[r2SCAN+rVV10] otherwise H-covered Si(001)-2×1 with rebonded SB steps, reaction SiF4(g) → SiF3* + F* (dissociative adsorption) at two neighbouring rebonded atoms at a step's foot (bare Si and bare Si), 4.73 nm² cell: d(Si–Si) at the TS (bond formed) = 2.55 Å, d(F–Si) at the TS (bond formed) = 2.48 Å, R(Si-F) in the transition-state geometry, bond broken = 1.66 Å, lower limit of the transition-state imaginary frequency = 66 cm^-1